Compound & Space group & System & experiment & Method & Result \\
\hline
BeCdZn₂S₄ & R3m & +1.5% isotropic strain within the (0001) plane & - & DSH & calculated smallest direct gap 3.474 eV \\
high-pressure clinoenstatite (MgSiO₃) & - & -2.25% isotropic strain within the (001) plane & unstrained MgSiO3 (enstatite, Pbca): band gap 8.8 eV (300 K, normal-incidence specular reflectance) & SCAN0 & calculated smallest direct gap 8.046 eV \\
Sr₂YAgSe₄ & P2/m & at a pressure of 4 GPa & - & GW (G₀W₀@HSE06) & calculated smallest direct gap 2.477 eV \\
chalcopyrite AgGaSe₂ & - & - & band gap 1.83 eV (direct) & PBEsol & calculated smallest direct gap 0.234 eV \\
CsYS2 & R-3m & - & - & HSE06 & calculated smallest direct gap 3.721 eV \\
zinc-blende InSb & F-43m & +1.2% uniaxial strain along [001] & unstrained InSb (sphalerite, F-43m): band gap 0.18 eV (at Γ) & HSE06 & calculated smallest direct gap 0.241 eV \\
LiSr₄B₃N₆ & Im-3m & - & - & r2SCAN & calculated smallest direct gap 3.473 eV \\
SnSi₃O₈ & Pmmm & - & - & TASK & calculated smallest direct gap 5.178 eV \\
YSc₃In₂N₆ & P3m1 & +3% isotropic strain within the (10-10) plane & - & r2SCAN-L & calculated smallest direct gap 1.121 eV \\
GeBr₄ & I-42m & - & - & PBEsol+D3 & calculated smallest direct gap 2.357 eV \\
MgSc₂ZrN₄ & I-42m & - & - & PBE0 & calculated smallest direct gap 4.277 eV; shear modulus (Hill average) 51.19 GPa; Young's modulus (Hill average) 137.1 GPa; elastic constant C11 174.3 GPa; elastic constant C12 123.5 GPa; elastic constant C13 125.0 GPa \\
rutile SnO₂ & P4₂/mnm & - & band gap 3.5 eV (approximate) & r2SCAN-L & calculated smallest direct gap 1.238 eV \\